With r2SCAN+SOC, we obtain for TaMo5 (P-3m1, no. 164) an electronic density of states near the Fermi level (within about 0.2 eV) of 0.497 states/eV per atom.

With PET-OMAD-S (machine-learned potential), we obtain for Y3PSb2 (I4/mmm) a C44 of 27.25 GPa, a ν (Hill average) of 0.251, a longitudinal sound speed in the polycrystalline material of 4.670 km s⁻¹, a v_t (polycrystal) of 2.692 km s⁻¹ and a Debye characteristic temperature from elastic data of 299.0 K.

Calculations on a neutral palladium-on-germanium antisite (Pd(Ge)) (next to 4 Pd and 5 Pt) in PdPt3Ge2 (Pmc21, no. 26) (calculated in a cell of 24 atoms) with hybrid DFT (HSE06) yield an electronic density of states near the Fermi level (within about 0.4 eV) of 0.316 states/eV per atom.

Calculations on Sr4HgPb2 (R-3m, no. 166) with PET-MAD-S 1.6 (machine-learned potential) yield a V/N of 38 Å3/atom.

With DFT (LDA), we obtain for a (100)-oriented surface of HfPtPd2 (I4/mmm, no. 139) (9.9 Å thick film) an electronic density of states near the Fermi level (within about 0.2 eV) of 0.396 states/eV per atom.

Calculations on a (110)-oriented surface of CrCo5Ga4 (P4/mmm, no. 123) (8.0 Å thick film) with optPBE-vdW yield a net magnetization of 0.2 Bohr magnetons per atom.

Calculations on Ba2Pd6BSb (C2/m) with DFT (r2SCAN) yield a cell length a of 10.55 Å, a cell length b of 6.089 Å and a unit-cell parameter c of 7.323 Å.

With optB88-vdW, we obtain for a (100)-oriented surface of Ca6AuAg (I4/mmm, no. 139) (5.2 Å thick film) (remark: doubtful: it includes the strain energy of another functional's geometry) a surface formation energy of 0.6 J/m2.